Simulation summary

Si2Cl6(ads) on C54-TiSi2(111) (Si-term., 8.8 Cl/nm² preadsorbed), surface cell area 1.36 nm² by rev-vdW-DF2 (remark: the surface itself rearranges; the layer rearranges into a lower form than its reference; the layer has a lower arrangement that the search missed; the search may have missed a lower arrangement of the layer; may include a further rebuilding of the surface) → net Bader charge on the adsorbate 0.01 e, work function change on adsorption -0.08 eV, highest harmonic wavenumber of the adsorbate 591 cm-1
adsorbed CH3CH(CH3)NCHCHNC(CH3)CH3 on Ni–Si-terminated NiSi(010) (lattice constants ordered b < a < c) by rev-vdW-DF2 → net Bader charge on the adsorbate -1.94 e, work function change on adsorption (one adsorbate per 1.73 nm²) -0.73 eV, highest harmonic wavenumber of the adsorbate 3111 cm-1
cyclo[CH2CH2CHCHCH]/η2-CuAl(001), Al/Cu termination, axes b < c < a by rev-vdW-DF2 → net Bader charge on the adsorbate -1.87 e, work function change on adsorption (one adsorbate per 1.23 nm²) 0.12 eV, highest harmonic wavenumber of the adsorbate 2960 cm-1
adsorbed Al(CH3)2 on Al-terminated Al3Ta(110) carrying 5.7 pre-adsorbed I per nm², surface cell area 1.4 nm² by rev-vdW-DF2 (remark: an adsorbed state may be short-lived) → net Bader charge on the adsorbate 0.74 e, work function change on adsorption -0.17 eV, highest harmonic wavenumber of the adsorbate 3017 cm-1
CH3O/Ru(0001) with 2.5 acac nm⁻² preadsorbed, 1.59 nm² cell, acac: acetylacetonate by rev-vdW-DF2 → net Bader charge on the adsorbate -0.53 e, work function change on adsorption -0.14 eV, highest harmonic wavenumber of the adsorbate 2962 cm-1
Pt(cyclo[CCHCHCHCH])(CH3)3/Pt(111) by rev-vdW-DF2 (remark: an adsorbate's ring lies on the surface, and has nearly left its metal; a pose with a barely broken bond is lower; some starts fell apart, so it may be short-lived) → net Bader charge on the adsorbate 0.17 e, work function change on adsorption (one adsorbate per 1.29 nm²) -1.11 eV, highest harmonic wavenumber of the adsorbate 3096 cm-1
GeH4* on bixbyite In2O3(111) fluorinated with 3.4 bridging F per nm², coverage 0.56 × 10¹⁴ cm⁻², molecular state by r²SCAN+rVV10 (remark: at best metastable, as a reacted form is lower in r2SCAN+rVV10) → net Bader charge on the adsorbate 0.06 e, vacuum level shift on adsorption -0.31 eV
Si2Cl6 adsorbed on bare β-Si3N4(0001), coverage 0.67 per nm², intact by r²SCAN+rVV10 (remark: partly dissociated, with a bond stretched by over 18%; the surface is metastable, as it has a lower form; at best metastable, as a reacted form is lower in r2SCAN+rVV10) → net Bader charge on the adsorbate -0.06 e, vacuum level shift on adsorption 0.31 eV
Al(CH3)3 adsorbed on Al-terminated RuAl(100) precovered with 14.9 F per nm², 1.07 nm² cell by rev-vdW-DF2 (remark: the surface itself rearranges) → net Bader charge on the adsorbate 0.34 e, work function change on adsorption -0.04 eV, highest harmonic wavenumber of the adsorbate 3031 cm-1
SiH3CH3 on Me-amd-precovered Co/Si-terminated CoSi(100) (3.2 Me-amd/nm²), 1.56 nm² cell, Me-amd: N,N'-dimethylacetamidinate by rev-vdW-DF2 (remark: it may split as it lands; the layer has a lower arrangement that the search missed) → net Bader charge on the adsorbate -0.14 e, work function change on adsorption 0.12 eV, highest harmonic wavenumber of the adsorbate 3046 cm-1
ZnEt2 adsorbed on chlorinated α-Al2O3(0001), with 5.1 terminal Cl and 5.1 bridging OH per nm², coverage 0.73 × 10¹⁴ cm⁻², molecular state by r²SCAN+rVV10 → net Bader charge on the adsorbate -0.01 e, vacuum level shift on adsorption 0.02 eV
CH3CHI(ads) on I-precovered Mo(110) with an I areal density of 5.3 × 10^14 cm⁻², surface cell area 1.12 nm² by rev-vdW-DF2 (remark: the layer rearranges into a higher form than its reference, and a lower one may exist) → net Bader charge on the adsorbate -0.43 e, work function change on adsorption -0.12 eV, highest harmonic wavenumber of the adsorbate 3014 cm-1
HfCp2NCl adsorbed on Hf/N-terminated HfN(100) by rev-vdW-DF2 → net Bader charge on the adsorbate -1.21 e, work function change on adsorption (one adsorbate per 1.54 nm²) 0.15 eV, highest harmonic wavenumber of the adsorbate 3156 cm-1
SiH3N(CH3)2 adsorbed on Si-terminated CoSi2(111) precovered with 2.7 Me-amd per nm², 1.49 nm² cell, Me-amd: N,N'-dimethylacetamidinate by rev-vdW-DF2 (remark: an adsorbed state may be short-lived; the layer has a lower arrangement that the search missed) → net Bader charge on the adsorbate -0.01 e, work function change on adsorption 0.13 eV, highest harmonic wavenumber of the adsorbate 3015 cm-1
adsorbed CH on Si-terminated NbSi2(10-12) carrying 2.0 pre-adsorbed N per nm², surface cell area 1.53 nm² by rev-vdW-DF2 (remark: the surface itself rearranges; the search may have missed a lower arrangement of the layer) → net Bader charge on the adsorbate -1.69 e, work function change on adsorption -0.06 eV, highest harmonic wavenumber of the adsorbate 3028 cm-1
CH3C(O)2CHC(CH2)O adsorbate on Rh(100) by rev-vdW-DF2 → net Bader charge on the adsorbate -1.30 e, work function change on adsorption (one adsorbate per 1.16 nm²) -0.47 eV, highest harmonic wavenumber of the adsorbate 3081 cm-1